DFT results

orthorhombic BaSi2 (Pnma), +1.6% biaxial strain in the (010) plane; r2SCAN meta-GGA; longest distance from Si to its first shell of neighbours 2.415 Å; strain normal to the (010) plane -1.077 %
Bi2SiO5 (Cmc2_1), uniaxial strain ∥ [100]: -3%; r2SCAN meta-GGA; longest distance from Si to its first shell of neighbours 1.668 Å; mean transverse strain 0.781 %